{"formula": "CaPdPt2B", "sg": "P4/mmm, #123", "xc": "r2SCAN meta-GGA", "ε″ (interband, 3 eV)": 8.2, "ε″ (interband, 5 eV)": 4.7}
{"formula": "Ta5Mo3", "sg": "C2/m", "xc": "r2SCAN meta-GGA", "ε″ (interband, 0.5 eV)": 94, "ε″ (interband, 0.75 eV)": 45, "ε″ (interband, 1 eV)": 33, "ε″ (interband, 1.25 eV)": 33, "ε″ (interband, 1.5 eV)": 25, "ε″ (interband, 2 eV)": 22}
{"formula": "Ca2Zn6Ga", "sg": "P-3m1", "xc": "r2SCAN meta-GGA", "ε″ (interband, 3 eV)": 10, "ε″ (interband, 5 eV)": 4.6}
{"formula": "CaInSn", "sg": "P6_3/mmc, #194", "xc": "r2SCAN meta-GGA", "ε″ (interband, 3 eV)": 20, "ε″ (interband, 5 eV)": 5.9}
{"formula": "La4W3N10", "sg": "I4/mmm, #139", "xc": "r2SCAN meta-GGA", "ε″ (interband, 0.5 eV)": 7.3, "ε″ (interband, 0.75 eV)": 9.8, "ε″ (interband, 1 eV)": 9.2, "ε″ (interband, 1.25 eV)": 11, "ε″ (interband, 1.5 eV)": 11, "ε″ (interband, 2 eV)": 7.9}
{"formula": "CuAl", "sg": "C2/m, #12", "xc": "r2SCAN meta-GGA", "ε″ (interband, 3 eV)": 17, "ε″ (interband, 5 eV)": 6.4}
{"formula": "La2Ag4Al5", "sg": "Fmmm", "xc": "r2SCAN meta-GGA", "ε″ (interband, 0.5 eV)": 52, "ε″ (interband, 0.75 eV)": 43, "ε″ (interband, 1 eV)": 35, "ε″ (interband, 1.25 eV)": 32, "ε″ (interband, 1.5 eV)": 28, "ε″ (interband, 2 eV)": 25}
{"formula": "ScNi", "sg": "Pm-3m", "xc": "r2SCAN meta-GGA", "ε″ (interband, 3 eV)": 12, "ε″ (interband, 5 eV)": 11}
{"formula": "HfMnAs2", "sg": "P-3m1, #164", "xc": "r2SCAN meta-GGA", "ε″ (interband, 0.5 eV)": 50, "ε″ (interband, 0.75 eV)": 39, "ε″ (interband, 1 eV)": 34, "ε″ (interband, 1.25 eV)": 27, "ε″ (interband, 1.5 eV)": 23, "ε″ (interband, 2 eV)": 16}
{"formula": "Ca3Ag9Ga2", "sg": "Immm, #71", "xc": "r2SCAN meta-GGA", "ε″ (interband, 3 eV)": 3.4, "ε″ (interband, 5 eV)": 4.4}
{"formula": "Ag2CuGaSe4", "sg": "I-4, #82", "xc": "r2SCAN meta-GGA", "ε″ (interband, 0.5 eV)": 35, "ε″ (interband, 0.75 eV)": 26, "ε″ (interband, 1 eV)": 9.9, "ε″ (interband, 1.25 eV)": 4.8, "ε″ (interband, 1.5 eV)": 2.4, "ε″ (interband, 2 eV)": 0.91}
{"formula": "Sr2NiAs2", "sg": "C2/m", "xc": "r2SCAN meta-GGA", "ε″ (interband, 3 eV)": 5.9, "ε″ (interband, 5 eV)": 6.7}
{"formula": "TiTaMo6", "sg": "P4/mmm, #123", "xc": "r2SCAN meta-GGA", "ε″ (interband, 3 eV)": 21, "ε″ (interband, 5 eV)": 20}
{"formula": "YNiCuGa2", "sg": "I-4m2", "xc": "r2SCAN meta-GGA", "ε″ (interband, 3 eV)": 7.2, "ε″ (interband, 5 eV)": 10}
{"formula": "ScNiRhZn", "sg": "F-43m, #216", "xc": "r2SCAN meta-GGA", "ε″ (interband, 0.5 eV)": 71, "ε″ (interband, 0.75 eV)": 50, "ε″ (interband, 1 eV)": 44, "ε″ (interband, 1.25 eV)": 32, "ε″ (interband, 1.5 eV)": 21, "ε″ (interband, 2 eV)": 15}
{"formula": "MoPd2Pt3", "sg": "Cmmm, #65", "xc": "r2SCAN meta-GGA", "ε″ (interband, 3 eV)": 22, "ε″ (interband, 5 eV)": 5.5}
{"formula": "Ti2FeRh", "sg": "P4/mmm, #123", "xc": "r2SCAN meta-GGA", "ε″ (interband, 3 eV)": 19, "ε″ (interband, 5 eV)": 11}
{"formula": "MnFe7", "sg": "I4/mmm, #139", "xc": "r2SCAN meta-GGA", "ε″ (interband, 0.5 eV)": 90, "ε″ (interband, 0.75 eV)": 28, "ε″ (interband, 1 eV)": 17, "ε″ (interband, 1.25 eV)": 13, "ε″ (interband, 1.5 eV)": 13, "ε″ (interband, 2 eV)": 15}
{"formula": "HfMnPt6", "sg": "P4/mmm, #123", "xc": "r2SCAN meta-GGA", "ε″ (interband, 3 eV)": 25, "ε″ (interband, 5 eV)": 8.7}
{"formula": "Ru2Pt", "sg": "I4/mmm, #139", "xc": "r2SCAN meta-GGA", "ε″ (interband, 3 eV)": 24, "ε″ (interband, 5 eV)": 6.2}
{"formula": "Sr3Pd4Zn4", "sg": "Immm, #71", "xc": "r2SCAN meta-GGA", "ε″ (interband, 3 eV)": 7.1, "ε″ (interband, 5 eV)": 2.8}
{"formula": "LaNi2Al2", "sg": "P4/nmm", "xc": "r2SCAN meta-GGA", "ε″ (interband, 3 eV)": 9.3, "ε″ (interband, 5 eV)": 7.2}
{"formula": "Zr2PtCu", "sg": "P2_1/m, #11", "xc": "r2SCAN meta-GGA", "ε″ (interband, 0.5 eV)": 56, "ε″ (interband, 0.75 eV)": 51, "ε″ (interband, 1 eV)": 43, "ε″ (interband, 1.25 eV)": 32, "ε″ (interband, 1.5 eV)": 30, "ε″ (interband, 2 eV)": 18}
{"formula": "Zn6Ga", "sg": "R-3, #148", "xc": "r2SCAN meta-GGA", "ε″ (interband, 0.5 eV)": 88, "ε″ (interband, 0.75 eV)": 87, "ε″ (interband, 1 eV)": 78, "ε″ (interband, 1.25 eV)": 60, "ε″ (interband, 1.5 eV)": 55, "ε″ (interband, 2 eV)": 40}
{"formula": "BaSr2Zn2Si2", "sg": "R-3m, #166", "xc": "r²SCAN+rVV10", "ε″ (interband, 0.5 eV)": 21, "ε″ (interband, 0.75 eV)": 14, "ε″ (interband, 1 eV)": 12, "ε″ (interband, 1.25 eV)": 12, "ε″ (interband, 1.5 eV)": 13, "ε″ (interband, 2 eV)": 13}
{"formula": "L12 TiCo3", "sg": "Pm-3m, #221", "xc": "r2SCAN meta-GGA", "ε″ (interband, 3 eV)": 21, "ε″ (interband, 5 eV)": 8.7}
{"formula": "Au6Zn8In", "sg": "R-3", "xc": "r2SCAN meta-GGA", "ε″ (interband, 0.5 eV)": 54, "ε″ (interband, 0.75 eV)": 33, "ε″ (interband, 1 eV)": 21, "ε″ (interband, 1.25 eV)": 16, "ε″ (interband, 1.5 eV)": 17, "ε″ (interband, 2 eV)": 18}
{"formula": "La6SbAs2Se3", "sg": "C2/m, #12", "xc": "r²SCAN+rVV10", "ε″ (interband, 0.5 eV)": 7.0, "ε″ (interband, 0.75 eV)": 1.9, "ε″ (interband, 1 eV)": 0.78, "ε″ (interband, 1.25 eV)": 0.49, "ε″ (interband, 1.5 eV)": 0.43, "ε″ (interband, 2 eV)": 2.6}
{"formula": "Sc3NiRh2In3", "sg": "P-62m, #189", "xc": "r2SCAN meta-GGA", "ε″ (interband, 3 eV)": 14, "ε″ (interband, 5 eV)": 7.3}
{"formula": "Y6PSe5", "sg": "C2/m", "xc": "r2SCAN meta-GGA", "ε″ (interband, 0.5 eV)": 73, "ε″ (interband, 0.75 eV)": 54, "ε″ (interband, 1 eV)": 23, "ε″ (interband, 1.25 eV)": 10, "ε″ (interband, 1.5 eV)": 5.6, "ε″ (interband, 2 eV)": 2.8}
{"formula": "Y4HfIr5", "sg": "P4/mmm, #123", "xc": "r2SCAN meta-GGA", "ε″ (interband, 3 eV)": 8.7, "ε″ (interband, 5 eV)": 13}
{"formula": "La2Au4Ga3Si", "sg": "P-4m2, #115", "xc": "r2SCAN meta-GGA", "ε″ (interband, 3 eV)": 9.1, "ε″ (interband, 5 eV)": 7.2}